According to DFT-r2SCAN, double perovskite Ba₂SmSbO₆ has a theoretical density of 6.85 g/cm³ and an energy relative to the most stable decomposition products of -89 meV atom⁻¹. Experiment gives Ba2SmSbO6 (Fm-3m) a density of 6.901 g/cm³.

At the DFT-r2SCAN level, a (100)-oriented surface of cubic YNiSb in F4̄3m (ISPIN = 1) shows an E_vac − EF of 3.34 eV.

According to DFT-r2SCAN, CuH in P63mc has a net magnetization of 0.00 μ_B/atom.

According to PBEsol ΔSCF, tetragonal NaYSi₂N₄ in I4̄ has a Stokes shift of the Ce³⁺ emission of 0.14 eV.

According to DFT-r2SCAN, tetragonal lithium aluminate (LiAlO₂) in I4̄2d has a theoretical density of 2.72 g/cm³ and an atomisation energy per atom of 5.65 eV per atom. In the lab, LiAlO2 (phase not stated) shows a density of 2.55 g/cm³.

At the DFT-r2SCAN level, cubic PaPt₂In in Fm3̄m shows an average volume per atom of 20.1 Å³/atom.

According to DFT-r2SCAN, a (112)-oriented surface of tetragonal LaPtSi in I4₁md has a γ_surf of 1.11 J/m².

At the DFT-r2SCAN level, interstitial H in TbNiBC in P4/nmm (remark: 4f moments left out) shows an interstitial hydrogen binding energy of -0.21 eV, a ΔV on adding one H atom of 1.3 Å3 and a change in total magnetization of the cell upon insertion of one H atom of 0.00 μB.